{"formula": "GaAl3N3P", "sg": "P3m1", "case": "(11-20) surface, 8.3 Å film", "xc": "PBE", "electron affinity [eV]": 3.92}
{"formula": "Si2Ta(001) surface", "sg": "I4/mmm, no. 139", "case": "film thickness 12.2 Å", "xc": "revPBE", "remark": "doubtful: it includes the strain energy of another functional's geometry", "surface energy [J/m2]": 1.89}
{"formula": "A15 IrTi3", "sg": "Pm-3n, no. 223", "case": "Pd-on-Ir substitution, 1 out of 8", "xc": "PBE", "lattice constant a [Å]": 5.022, "mean distance from the doped site to its 12 nearest neighbours [Å]": 2.837, "change in volume per atom [%]": 0.366}
{"formula": "BaBiPd2Sb(010) surface", "sg": "Pmm2, no. 25", "case": "film thickness 12.2 Å", "xc": "PBEsol", "calculated band gap [eV]": 0.00}
{"formula": "AlGa2N3(010) surface", "sg": "Immm, no. 71", "case": "film thickness 8.3 Å", "xc": "LDA", "ionization energy [eV]": 4.87}
{"formula": "BrPTi", "sg": "P3m1, no. 156", "case": "free-standing 2D crystal, 1L nanosheet", "xc": "r2SCAN+D3(BJ)-ATM", "cleavage energy [J/m2]": 0.30}
{"formula": "MgZnO2", "sg": "P3m1", "case": "neutral Li interstitial, under +1.5% of biaxial strain in the (0001) plane, 36-atom cell, from the pure elements", "xc": "LDA", "defect formation energy [eV]": 0.38}
{"formula": "bcc In(111) surface", "case": "film thickness 6.6 Å", "xc": "PBE", "remark": "doubtful", "density of states at the Fermi level [states/eV per atom]": 0.537}